Calculated properties

formula & space group & system & theory & remark & result \\
\hline
CoNi2Al4 & R-3m & - & DFT (PBEsol) & - & bulk modulus 153 GPa \\
CV2 & P-3m1 & Sn substituting for V, 1 in 18 & DFT (r2SCAN) & - & lattice constant a 2.899 Å; lattice constant c 4.561 Å; mean distance from the doped site to its 3 nearest neighbours 2.287 Å; change in volume per atom 2.874 % \\
Sc2FePt & Fm-3m & neutral Sc vacancy, 32-atom cell, from the pure elements & MACE-MPA-0 (machine-learned potential) & - & defect formation energy 3.19 eV \\
La3NPBi & P2_1/m, #11 & (110) surface plane, film 7.7 angstroms in thickness & hybrid DFT (HSE06) & - & electron affinity 2.79 eV \\
TaNb3As4Se4 & C2, #5 & - & r²SCAN+SOC & - & volume 19.0 Å³ per atom \\
Mn2B & I4/mcm, #140 & (100) surface plane, film 5.0 angstroms in thickness & DFT (PBEsol) & - & net moment 0.83 μB per atom \\
Co5Ni & P-62m, #189 & (10-10) surface plane, film 3.7 angstroms in thickness & hybrid DFT (HSE06) & doubtful: the run may have ended in a false, metastable or unconverged electronic or spin state & net moment 1.85 μB per atom \\
Nb6RhAu & Pm-3, #200 & substitutional Pd impurity at the Au site, 1 in every 4 substituted & hybrid DFT (HSE06) & - & density of states within about 0.4 eV of the Fermi level 0.743 states/eV per atom \\